First-principles data

bare Cu(111) versus methylated amorphous SiO2 (a model of SiOCH), with 2.8 Si-CH3 and 1.4 OH per nm², initial uptake of RuO4 after the inhibitor hexanethiol (100 Pa; a layer with a one-molecule gap in each cell wherever it stays), precursor at 10 Pa
functional: transition-state theory on rev-vdW-DF2//r2SCAN+rVV10 (no better than guessing on published processes)
remark: this method missed its lab check on sticking probabilities; first steps on ideal surfaces, not a film's selectivity; one patch of a glass that a learned potential made; the slab may have a lower form; this approach missed its lab check on selectivity; uptake on Cu(111) is rough; uptake on SiOCH may be too low
log10 of the uptake rate ratio of Cu(111) to SiOCH at 150 °C: 13.8
log10 of the uptake rate ratio of Cu(111) to SiOCH at 250 °C: 11.9

bare Mo(110) slab, full inhibitor layer of butyl(dimethylamino)dimethylsilane (bound by SiMe2(nBu)(NMe2) → SiC8H20N* + ½ H2), supercell area 1.54 nm², surface density 2.0 molecules per nm²
functional: rev-vdW-DF2//r2SCAN+rVV10
remark: r2SCAN+rVV10 missed its lab check on layers' densities and losses
mean per-molecule reaction energy (ΔE): -1.32 eV
reaction energy of putting back the most weakly held molecule: -0.79 eV

oxygen vacancy in amorphous In–Ga–Zn–O (In:Ga:Zn = 1:4:1), 174-atom cell, configuration 2, Fermi energy at the conduction band edge, ½O2 reference
functional: DD-PBE0
remark: a learned potential made the glass; not checked against measurements
E_f at the most stable site (q = +2): 3.99 eV
E_f at the most stable site (q = 0): 2.75 eV

the reaction Al(acac)(CH3)* → Al(acac)* + CH3* on Al-terminated θ-CuAl2(001), acac: acetylacetonate
functional: harmonic transition-state theory on optB88-vdW//rev-vdW-DF2
remark: the same calculation in rev-vdW-DF2 missed its lab check on barriers
log10 of the rate constant of the forward reaction in s⁻¹ at 200 °C: -2.4
log10 of the rate constant of the forward reaction in s⁻¹ at 300 °C: 0.5
log10 of the rate constant of the forward reaction in s⁻¹ at 400 °C: 2.5

free pair of neutral boron and lutetium atoms, lowest state identified, atoms colliding head-on, vs. initial relative kinetic energy
functional: scalar-relativistic PBE0
remark: not checked against measurements
apsis of the collision at 1000 eV: 0.410 angstrom
apsis of the collision at 3000 eV: 0.2674 angstrom

initially bare Pd(111), after adsorbing 22.9 H per nm², reaction H(g) → H(surface), 0.79 nm² cell
functional: rev-vdW-DF2//r2SCAN+rVV10
remark: r2SCAN+rVV10 missed its lab check; its electronic state is in doubt; r2SCAN+rVV10's magnetism here may be an artefact
mean ΔE_rxn from zero up to this coverage: -2.77 eV

(101)-oriented α-cristobalite SiO2 with a single-silanol surface concentration of 4.9 × 10¹⁴ cm⁻², Hf atom (in C6H18HfN3; bonded to 3 N, and to 2 O of the surface) of the adsorbed product of the step O-H* + HfCp(NMe2)3 → O-Hf(NMe2)3* + CpH, surface concentration Γ = 0.61 nm⁻²
functional: r2SCAN on r2SCAN+rVV10 geometries
remark: the product may have lower forms
Bader charge on Hf in the ground state: 2.43 e
Q_Bader of Hf (final state, incl. core-hole charge): 2.47 e
Bader electrons gained by the adsorbate upon core-hole creation (overestimates the charge transfer): 0.21

amorphous In-Ga-Zn oxide (In:Ga:Zn = 10:1:1), In atom (bonded to 5 O; 3.28 Å from the defect) at an O vacancy (charge +2; the missing O was bonded to 3 In and 1 Zn; nearest metals In at 2.5 Å, In at 2.5 Å, In at 2.6 Å, Zn at 2.7 Å and In at 3.3 Å)
functional: HSE06 on r2SCAN geometries
remark: such values missed their lab check, which had only other elements; a learned potential made the glass
¹¹⁵In nuclear quadrupole coupling constant (C_Q): 153 MHz

palladium monosilicide [No. 62], off-center O on the Pd site
functional: RPBE + defect scattering theory
remark: not checked against measurements
isotropic average of the dilute-limit defect resistivity per at.%: 25.9 μΩ cm per at.%

gas-phase protolysis Ir(acac)(cod) + HI → Ir(cod)I + Hacac, Hacac: acetylacetone (enol), acac: acetylacetonate, cod: 1,5-cyclooctadiene
functional: ωB97X-D3(BJ)
reacting Ir-O bond length in reactant 1: 2.06 angstrom
Mayer bond order of the reacting Ir-O bond in the first reactant: 0.87
Hirshfeld charge of Ir in the first reactant: 0.20 e
length of the reacting H–I bond in the second reactant: 1.61 angstrom
MBO of the reacting H–I bond in reactant 2: 0.99

Mo native oxide, modeled as a-MoO3 with 4.1 OH/nm², reaction O-H* + MoO2Br2 → O-MoO2Br* + HBr, supercell area 1.46 nm², p_gas = 10 Pa
functional: transition-state theory on r2SCAN+rVV10
remark: this method missed its lab check on sticking probabilities; an upper limit; from a constrained structure, not a true saddle; one patch of a glass that a learned potential made; with estimated vibrations
Arrhenius parameter E_a for the rate constant from the adsorbed state at 250 °C: 0.98 eV
log10 of the forward prefactor in s⁻¹ at 250 °C, with the adsorbed state as the initial state: 12.8
log10 of the first-order rate constant for reaction of the adsorbed species, in s⁻¹, at 250 °C: 3.4
base-10 logarithm of the reactive sticking coefficient, 250 °C: -6.1

the gas-phase dissociative electron attachment e⁻ + GeCl2(NCMe) → GeCl(NCMe) + Cl⁻, NCMe: acetonitrile
functional: ωB97M-V//ωB97X-D3(BJ)
remark: not checked against measurements
thermochemical threshold at 0 K: 0.48 eV

gas-phase dissociative ionization e⁻ + MoMeF5 → MoF5⁺ + CH3 + 2 e⁻
functional: ωB97M-V//ωB97X-D3(BJ)
remark: not checked against measurements
thermochemical threshold at 0 K: 11.20 eV

c-elemental silicon, complex formed by Pt on a lattice site and Zn on a lattice site, total magnetic moment 0 μB for q = 0 and 1 μB for q = -1
functional: DD-r2SCAN
mass-weighted atomic displacement between the relaxed 0 and -1 charge states: 3.09 amu^½ Å
ΔR_max between charge states 0 and -1: 0.18 angstrom

Ir(111) (clean surface), Si atom (bonded to 4 Cl, and to Ir of the surface) of intact adsorbed SiCl4, surface concentration Γ = 0.98 nm⁻²
functional: RPBE ΔSCF on r2SCAN+rVV10 geometries
remark: its lab check passed, but had no case like this; at best metastable, as a reacted form is lower
Si 2p3/2 XPS peak position on a Fermi-referenced binding-energy scale calibrated with one measured line: 101.40 eV

Ge–Ge bond scission by HF2⁻ in water for the germanium model cluster Ge(GeH3)2F–GeH3, plus 3 explicit H2O, etchant conc. 1 M, proceeding associatively
functional: r2SCAN-D4/SMD//B3LYP-D4
remark: this method missed its lab check; the change with temperature is unreliable; ωB97M-V's barriers for Ge and SiGe are far above those from measured etch rates
log10 of the Eyring rate constant per bond (s⁻¹) at 80 °C and 1 M etchant: -6.4

Al-on-Zn substitutional defect near the amorphous Al2O3/amorphous InGaZn4O7 heterointerface, at a depth of 2.3 Å in amorphous InGaZn4O7 from interface 1
functional: HISS
remark: one site in one model; shallow levels aren't counted
charge state stable throughout the band gap of amorphous InGaZn4O7: 1 e

gaseous SbCl2(NMe2), name: dichloro(dimethylamido)antimony
functional: PBE0-D3(BJ)//ωB97X-D3(BJ)
remark: not checked against measurements
vertical IP: 8.65 eV
adiabatic IE: 7.99 eV
AEA: 1.47 eV
vertical photodetachment energy of the anion: 2.90 eV

(0001)-oriented AlN with three-quarters of a monolayer of fluorine atoms, referenced to the topmost aluminum layer, surface Al atom (bonded to F and 3 N; 1.7 Å below the adsorbate-free surface's top heavy atom; one of 3 alike) beside reacted AlCl3 (split into AlCl2 (on Al and F) and Cl (on Al)), surface concentration Γ = 1.00 nm⁻²
functional: HSE06 ΔSCF on r2SCAN+rVV10 geometries
remark: its lab check passed, but had no case like this; the slab has an unscreened polarization field; the slab's own field lowers the top's lines by roughly 0.55 eV against the substrate's; other products may be lower
ΔE_B(Al 2p3/2) relative to the substrate line: -0.36 eV

polar orthorhombic (Pca21) ZrO2 with Y on 6.25% of the cation sites and compensating vacancies on 1.56% of the O sites, (111)-oriented film at +2% biaxial strain, single Zr30Y2O63 special quasirandom structure
functional: r2SCAN
remark: not checked against measurements
mean static dielectric constant at fixed strain: 30.4
low-frequency dielectric constant along the growth direction at constant strain: 29.3
mean optical dielectric constant: 4.93
static dielectric constant along the long a axis at fixed strain: 22.6
static dielectric constant along b at fixed strain: 31.7
low-frequency dielectric constant along [001], the polar axis, at constant strain: 36.9

gaseous B(CO)⁻, triplet, anion of: carbonylboron
functional: PBE0-D3(BJ)//ωB97X-D3(BJ)
remark: the singlet is spin-contaminated, so the true gap is probably about twice this
relative electronic energy of the singlet (triplet = 0): 0.23 eV

amorphous In-Zn oxide (In:Zn = 1:1), In atom (neighbours O at 2.11, 2.12, 2.17, 2.19 and 2.30 Å; nearest metal In at 3.17 Å; 7.27 Å from the defect) at an O vacancy holding one H (charge 0; as H on metal; the missing O was bonded to 2 In and 2 Zn; nearest metals In at 2.0 Å, Zn at 2.1 Å, In at 2.2 Å, Zn at 2.3 Å and Zn at 3.0 Å)
functional: LAK on r2SCAN geometries
remark: a learned potential made the glass; it may ionize in a larger cell; this form is never the stable one in HSE06
N_s↑ − N_s↓ in the atom's PAW sphere: 0.004 electrons
l = 1 projected spin population in the atom's PAW augmentation sphere: 0.002 electrons
spin-up minus spin-down d occupation in the atom's PAW sphere: 0.000 electrons

β-Si3N4(0001) with surface densities of 6.0 nm⁻² NH2 and 6.0 nm⁻² NH, following replacement of 2.0 nm⁻² NH2 with F, lateral cell area of 1.50 nm²
functional: HSE06//r2SCAN+rVV10
energy of the highest occupied electronic state in the slab's upper half, with the vacuum level at zero: -5.51 eV
LUMO level of the upper half of the slab relative to vacuum: -0.64 eV

single Bi atom on free-standing graphene with a six-atom vacancy (one ring removed) whose 6 edge atoms are each terminated by one H
functional: r2SCAN+rVV10
remark: not checked against measurements; assumes that the spin changes freely
E_b for penetration through the sheet, from the landing site: 1.95 eV